First-principles data

crystal & symmetry & system & functional & substitution energy [eV] \\
\hline
Nb₄Pt₅Sn₅ & P1 & Al_{Pt} (7-fold site), 1 in 10 & DFT-PBEsol & 3.52 \\
CsYIn₂Br₆ & R3 & Cl_{Br} (site 1 of 2), 1 in 18 & MACE-MPA-0 (machine-learned potential) & -0.37 \\
Ba2In5Ga3 & C222 & Zn substituting for In (site 2 of 4), 1 in 15 & DFT (r2SCAN) & 0.23 \\
NbPO5 & P4/nmm & V substituting for Nb, 1 in 4 & DFT-PBEsol & 1.98 \\
MgZr₆Al & P4/mmm & In_{Mg}, 1 in 4 & hybrid DFT (HSE06) & -1.37 \\
Rb$_{2}$ZrBr$_{6}$ & I4/m, tetragonal & K replacing Rb, substitution level 1/8 & DFT (r2SCAN) & 0.20 \\
ordered In₁.₅Ga₁.₅Se₄ & R3̄m & Cl_{Se} (next to 2 Ga and 2 In), 1 in 16 & DFT-PBEsol & -0.22 \\
Hf₅PtZn₄ & P4/mmm & In_{Zn} (next to 8 Hf, 1 Pt and 5 Zn), 1 in 16 & DFT-PBEsol & 0.52 \\